Computed values

* ordered CaSnSe₀.₅S₁.₅ in I4/mmm: DFT-PBEsol v_t (polycrystal) 2.735 km/s, elastic Debye temperature θ_D 314.6 K
* Cd₂Hg₄Se₃Te₉Zn₆ in Fmm2: MACE-MPA-0 (machine-learned potential) v_t (polycrystal) 1.630 km/s, elastic Debye temperature θ_D 172.1 K
* Cr₂GaN in R3m: DFT-PBEsol v_t (polycrystal) 3.299 km/s, elastic Debye temperature θ_D 498.8 K
* Ge₂NiRu₃SiZr₂ in Pm: DFT-PBEsol v_t (polycrystal) 2.620 km/s, elastic Debye temperature θ_D 355.2 K
* ordered MgTa₂Se₁.₅S₂.₅ in Pm: DFT-r2SCAN v_t (polycrystal) 2.810 km/s, elastic Debye temperature θ_D 347.8 K
* CdMgSSe₂Zn in C2: PET-OMat-S (machine-learned potential) v_t (polycrystal) 2.133 km/s, elastic Debye temperature θ_D 242.1 K
* CuFeSb in P4/nmm: DFT-PBEsol v_t (polycrystal) 2.409 km/s, elastic Debye temperature θ_D 323.2 K
* As₂Ba₃Hf₃P₄ in P1̄: DFT-r2SCAN v_t (polycrystal) 2.643 km/s, elastic Debye temperature θ_D 297.4 K
* ordered FeSi₄As₁.₅P₂.₅ in P1: SevenNet-l3i5 (machine-learned potential) v_t (polycrystal) 3.257 km/s, elastic Debye temperature θ_D 423.5 K
* Ba₃Nb₂O₁₂PbTi₂ in I4mm: MACE-MPA-0 (machine-learned potential) v_t (polycrystal) 3.370 km/s, elastic Debye temperature θ_D 466.2 K
* ordered Sc₀.₅Al₀.₂₅In₀.₂₅N in Pm: GAM v_t (polycrystal) 3.699 km/s, elastic Debye temperature θ_D 510.7 K
* Li2MgZrSe2S2 in P2/m: DFT-r2SCAN v_t (polycrystal) 2.990 km/s, elastic Debye temperature θ_D 367.0 K
* K₃NbO₂Se₂ in Fmm2: DFT-PBEsol v_t (polycrystal) 1.706 km/s, elastic Debye temperature θ_D 183.5 K
* HfMo₂TiV₃ in C2/m: PET-MAD-S 1.6 (machine-learned potential) v_t (polycrystal) 1.871 km/s, elastic Debye temperature θ_D 252.4 K
* BeZn3Te2S2 in Cmm2: PET-MAD-S 1.6 (machine-learned potential) v_t (polycrystal) 2.587 km/s, elastic Debye temperature θ_D 304.4 K
* V7Fe6 in R-3m: DFT-PBEsol v_t (polycrystal) 3.611 km/s, elastic Debye temperature θ_D 529.9 K